Computed values

B20-type rhodium monogermanide was studied in DFT (PBEsol) (remark: doubtful), where its DOS within ~0.4 eV of E_F equals 0.327 states/eV per atom.
dicopper sulfide (Cu2S) (I41/amd) (under +0.75% of biaxial strain in the (001) plane) was studied in DFT (PBE), where its DOS within ~0.4 eV of E_F equals 0.096 states/eV per atom.
Neutral antisite silicon on the carbon sublattice (Si_C) in Si2CGe (P3m1) (under +2% of biaxial strain in the (0001) plane (on the ordered crystal's own axes), 36-atom cell) was studied in DFT (PBEsol), where its DOS within ~0.4 eV of E_F equals 0.129 states/eV per atom.
Within PBE+D3(BJ), Cu2SeTe (Pmm2) is found to have a DOS within ~0.4 eV of E_F of 0.443 states/eV per atom.